Formula & Symmetry & Functional & Result \\
\hline
Nb$_5$Al$_2$C$_3$ & R$\bar{3}$m, rhombohedral & r2SCAN meta-GGA & density 6.63 g/cm³; energy above competing phases -1 meV/atom; cohesive energy 6.84 eV/atom; states at Fermi level 0.29 per eV per atom \\
ZnAlSbS & R3m, rhombohedral & r2SCAN meta-GGA & density 4.14 g/cm³; energy above competing phases 77 meV/atom; cohesive energy 3.19 eV/atom \\
LiCu$_2$SbS$_4$ & I$\bar{4}$2m, tetragonal & r2SCAN meta-GGA & density 3.97 g/cm³; energy above competing phases 14 meV/atom; cohesive energy 3.50 eV/atom \\
Sr$_3$Bi$_2$O & Cmcm, orthorhombic & r2SCAN meta-GGA & density 6.20 g/cm³; energy above competing phases 35 meV/atom; cohesive energy 3.77 eV/atom; states at Fermi level 0.15 per eV per atom \\